Computed values

- bare, unpassivated (110) RuAl, surface Al atom (bonded to 6 Ru and 3 Al, and to 2 C and Ru of the adsorbate; 0.1 Å below the adsorbate-free surface's top heavy atom) beside intact adsorbed tricarbonyl(1,3-cyclohexadiene)ruthenium, surface concentration Γ = 1.00 nm⁻²: r2SCAN+rVV10 shortest bond length Al-Ru 2.47 Å, longest bond length Al-Ru 2.64 Å, shortest bond length Al-Al 2.89 Å, longest bond length Al-Al 2.93 Å, shortest bond length Al-C (to the adsorbate) 2.25 Å, longest bond length Al-C (to the adsorbate) 2.30 Å